Simulation summary

## cubic diamond (carbon), substitutional Co dopant (Co_C), defect charge -2, spin moment 3 μB, concentration 1·10²⁰ cm⁻³, neglecting scattering by free electrons and holes
PBEsol (partly with r²SCAN force constants) + T-matrix and Boltzmann transport results
remark: the same calculation in r2SCAN missed its lab check on dopants that give free carriers; leaves out scattering by the defect's spin or reorientation; from a small supercell, whose images affect the defect strongly
κL reduction at room temperature: 75 %
additional thermal resistivity at room temperature: 1.3 m K/kW

## zinc-blende GaAs [F-43m], interstitial Pt, neutral, 1e20 defects/cm³
PBEsol (partly with r²SCAN force constants) + T-matrix and Boltzmann transport results
remark: the same calculation in r2SCAN missed its lab check; rough, as an atom is too loosely held to be harmonic
κL reduction at room temperature: 60 %
additional thermal resistivity at room temperature: 42 m K/kW